First-principles data

We ran DFT (PBE) on CoAuC2Se2 (space group Pc) and found that its lattice constant a is 5.424 Å, its unit-cell edge length b is 5.626 Å, its unit-cell parameter c is 5.414 Å, its volumetric mass density is 8.804 g cm⁻³, its nearest-neighbor distance averaged over all atoms is 1.997 Å and its β angle of the conventional unit cell is 90.99 deg. When Sr3Al2Sn2 (space group Immm) ((001)-plane biaxial strain: +4.5%, cell clamped out of plane) is calculated with MACE-MPA-0 (machine-learned potential), the elastic strain energy is 29.91 meV atom⁻¹ and the mean in-plane stress (negative in compression) is 2.913 GPa.